According to one-shot HSE06 on r2SCAN+rVV10 orbitals and geometries, a substrate-free HfO2 film with a thickness of 6 cation layers, cut parallel to the (010) plane of the polar Pca21 crystal (c-axis polarization, 1 H2O added to each side of the slab, in-plane cell area 26 Å²) (remark: not checked against measurements; sensitive to the arrangement of H; the k-mesh can miss a band edge) has a bulk-referenced electron affinity (average of the two surfaces) of 1.45 eV. According to r2SCAN+rVV10, an M-phase (P21/c) Hf0.5Zr0.5O2 (010) film with 6 layers of metal ions and vacuum on both sides (alternating Hf and Zr planes, 3 H2O adsorbed per 27 Å² cell on each surface) (remark: not checked against measurements; some molecules are loosely bound and turn easily; sensitive to the arrangement of H; the k-mesh can miss a band edge) has a χ (from bulk CBM, face with higher E_vac) of 1.52 eV and an electron affinity χ of the lower-E_vac face, referenced to the bulk conduction band minimum of 1.45 eV. According to HSE06 on r2SCAN+rVV10 geometries, an M-phase (P21/c) ZrO2 (010) film with 6 layers of metal ions and vacuum on both sides (ε∥ = -1.5% (biaxial), no surface passivation) (remark: not checked against measurements; the k-mesh can miss a band edge) has a bulk-referenced electron affinity (average of the two surfaces) of 3.64 eV. According to one-shot HSE06 on r2SCAN+rVV10 orbitals and geometries, a free-standing (112)-oriented anatase TiO2 film (I41/amd, 6 cation layers thick) (adsorbate density 4 H2O/29 Å² on each face) (remark: not checked against measurements; some molecules are loosely bound and turn easily; sensitive to the arrangement of H; one-shot gaps come out too wide in this compound; the k-mesh can miss a band edge) has a bulk-referenced electron affinity (average of the two surfaces) of 3.90 eV. According to one-shot HSE06 on r2SCAN+rVV10 orbitals and geometries, a freestanding (101)-oriented rutile SnO2 (P42/mnm) film 10 cation layers thick (before adsorption) (remark: not checked against measurements; a one-shot gap may be too wide; the k-mesh can miss a band edge) has a bulk-referenced electron affinity (average of the two surfaces) of 5.80 eV. At the r2SCAN+rVV10 level, a (100)-cut slab of θ-Al2O3 (C2/m) with 6 cationic layers and vacuum on both sides (planes indexed in a 11.8 × 2.9 × 5.6 Å lattice, (2×1) surface mesh, loading of 2 HF/33 Å² on each face) (remark: not checked against measurements; sensitive to the arrangement of H; the k-mesh can miss a band edge) shows a bulk-referenced electron affinity (average of the two surfaces) of 1.53 eV. At the r2SCAN+rVV10 level, a substrate-free film of 6 cation layers cut parallel to (10-10) from a wurtzite-type GaN crystal (P63mc) (double-sided adsorption, 2 H2O per side per (2×1) cell of 33 Å²) (remark: not checked against measurements; sensitive to the arrangement of H; the k-mesh can miss a band edge) shows a bulk-referenced electron affinity (average of the two surfaces) of 4.15 eV. At the r2SCAN+rVV10 level, a freestanding corundum-type Ga2O3 (α phase, R-3c) nanosheet with (0001) faces and a thickness of 4 cation layers (Miller indices referred to a 5.0 × 5.0 × 13.4 Å cell, clean surface) (remark: not checked against measurements; the k-mesh can miss a band edge) shows a bulk-referenced electron affinity (average of the two surfaces) of 3.59 eV. According to r2SCAN+rVV10, a free-standing (0001) film of 10 cation layers cut from layered hexagonal (P63/mmc) ZnO (Miller indices referred to a 3.4 × 3.4 × 4.4 Å cell, clean surface) (remark: not checked against measurements; the k-mesh can miss a band edge) has a bulk-referenced electron affinity (average of the two surfaces) of 4.28 eV.